Within LC-ωPBE-D3(BJ)/SMD//B3LYP-D4 with no outer waters, the aqueous equilibrium [Ce(H2O)8]³⁺ + C2H4O7P2⁴⁻ ⇌ [Ce(C2H5O7P2)(OH)(H2O)5]⁻ + 2 H2O (ligand, in any protonation state: 1-hydroxyethane-1,1-diphosphonate) (remark: the same calculation in ωB97M-V/SMD missed its lab check; the method's mean absolute error on like measurements is 8.8 log units) is found to have a lg K for complex formation at 25 °C of 28.7.
Within r2SCAN+rVV10, the ligand transfer F* + SiHCl(CH3)2 → H* + SiFCl(CH3)2, which hands H to a top Ga atom (originally bonded to 3 F and 2 O) on fluorinated β-Ga2O3(010), with 11.6 F per nm² (1.37 nm² cell) (remark: not checked against measurements; the surface is metastable, as it has a lower form) is found to have a pre-reaction adsorption energy, negative for a bound state of -1.04 eV, an energy change of reaction, separated reactants to products after desorption of -0.50 eV, a reaction energy before product desorption, relative to the separated reactants of -1.49 eV and a desorption energy of the volatile product of 0.99 eV.
A pair made of substitutional C and substitutional Bi in elemental silicon (defect charge 0, point group C3v) was studied in PBEsol at r2SCAN's lattice, where its ⟨d(C–Si)⟩ (defect C, 3 neighbors, 64-site cell, 1 k-point) equals 1.948 angstrom.
An In atom (neighbours O at 2.13, 2.14, 2.16, 2.23 and 2.23 Å; nearest metal Zn at 3.09 Å; 2.7 Å from the defect) at an O vacancy (charge +1; the missing O was bonded to 4 In; nearest metals In at 2.2 Å, In at 2.3 Å, In at 2.4 Å and In at 2.7 Å) in amorphous mixed oxide of indium, gallium and zinc in the atomic proportions 10:1:1 was studied in LAK on r2SCAN geometries (remark: not checked against measurements; a learned potential made the glass; it may ionize in a larger cell; the isotropic part lacks core polarization; this form is never the stable one in HSE06), where its A_iso(¹¹⁵In) equals 226 MHz, its principal ¹¹⁵In hyperfine coupling constant of least magnitude equals 225 MHz, its ¹¹⁵In hyperfine coupling tensor principal component (intermediate in magnitude) equals 225 MHz and its ¹¹⁵In hyperfine coupling tensor principal component (largest in magnitude) equals 228 MHz.
SiMe3(OEt) adsorbed on diamond(100)-(2×1), with one H on each dimer atom (coverage 0.99 × 10¹⁴ cm⁻², molecular state) was studied in r2SCAN+rVV10, where its net QTAIM charge of the adsorbate equals -0.01 e and its ΔE_vac on adsorption equals -0.22 eV.
Within DFT-LDA, silicon-doped HfO2, monoclinic P21/c polymorph, 6.25% cation-site doping (lattice-matched to the polar phase's (001) plane under 0% biaxial strain, own minimum-energy orientation, cation disorder from a single Hf30Si2O64 SQS) (remark: not checked against measurements) is found to have a one third of the trace of the static dielectric tensor at fixed strain of 17.1, an εr,⊥ (static, clamped), long axis and twofold axis in the film's plane of 20.0, a mean optical dielectric constant of 4.90, a lowest principal low-frequency permittivity at constant strain, electronic plus ionic of 14.6, an intermediate principal component of the static permittivity tensor (clamped) of 16.5 and an ε_max^S (static, largest principal value) of 20.1.
A pair made of H at an interstitial site and F at an interstitial site in alpha-quartz silicon(IV) oxide [P3_221] (global-minimum configuration found for each charge state) was studied in r2SCAN meta-GGA (remark: the pair may not be bound; not checked against measurements), where its lowest principal value of the force dipole tensor at defect charge q = -2, Fermi level at the top of the valence band (positive when it dilates the crystal) equals 1.4 eV, its intermediate principal value of the elastic dipole tensor (positive = expansive) for charge state -2, Fermi level at the VBM equals 4.2 eV and its highest principal component of the elastic dipole tensor, P_max (charge state -2, Fermi level at the valence band maximum, positive for expansion of the host) equals 13.1 eV.
Within scalar-relativistic r2SCAN, a pair of neutral Ti and W atoms in vacuum (lowest-energy electronic solution found) is found to have an energy gap between the two lowest electronic configurations found at 0.3 Å of 0.82 eV, an energy gap between the two lowest electronic configurations found at 0.35 Å of 0.42 eV, an energy gap between the two lowest electronic configurations found at 1.4 Å of 0.36 eV, an energy gap between the two lowest electronic configurations found at 1.5 Å of 0.07 eV, an energy gap between the two lowest electronic configurations found at 1.6 Å of 0.75 eV and an energy gap between the two lowest electronic configurations found at 1.8 Å of 0.34 eV.
body-centered cubic Mo(110) covered by a thin melt-quenched TiN overlayer (film areal density 45×10¹⁴ cm⁻², averaged over 2 structural models, A = 112 Å²) was studied in r2SCAN + Boltzmann transport (remark: this method missed its lab check; a learned potential made the layer; so thin a layer can crystallize, which makes the result depend on the cell), where its diffusivity of surface scattering, 1 - p (0 if perfectly specular) equals 0.737, its Δρ·d per surface, thick-film limit, averaged over current directions equals 7.77 μΩ cm nm, its thickness-normalised excess resistivity Δρ·d for one surface of a thick film, current in the [001] direction equals 8.96 μΩ cm nm and its thickness-normalised excess resistivity Δρ·d for one surface of a thick film, current in the [1-10] direction equals 6.58 μΩ cm nm.
V_O near the SiO2/Si(001) interface (0.0 Å into the Si from interface 1, total charge 0, reaction: Si-Si + H2 → Si-H + H-Si) was studied in r2SCAN meta-GGA (remark: one path at one site in one model; the products have a lower arrangement; not checked against measurements), where its back-reaction barrier, Eb,rev equals 1.64 eV.
a free-standing (110) slab of polar orthorhombic (Pca21) HfO2 with 8 cation layers (without surface passivation, polar axis along [001]) was studied in r2SCAN+rVV10 (remark: not checked against measurements; the k-mesh can miss a band edge), where its electron affinity (EA) based on the bulk conduction band edge, averaged over the top and bottom surfaces equals 1.23 eV.
Within r2SCAN ΔSCF, B on Ga's site next to a vacancy of Ga in wurtzite GaN [P63mc] (charge -3, atom: B with 4 N at 1.50 to 1.72 Å, part of the defect) (remark: such values missed their lab check, which had only other elements) is found to have a B 1s BE shift referenced to the boron-on-gallium defect with charge 0 of -1.48 eV, a B 1s initial-state CLS vs. B_Ga (q = 0) of -1.52 eV and a B 1s XPS shift due to final-state effects (referenced to boron substituting for gallium in the 0 charge state) of 0.04 eV.